First-principles data

Calculations on Sr3In2N4 in #15 with r2SCAN yield a mean Sr Bader volume of 17.8 Å3, a mean In Bader volume of 16.2 Å3 and a mean N Bader volume of 18.6 Å3.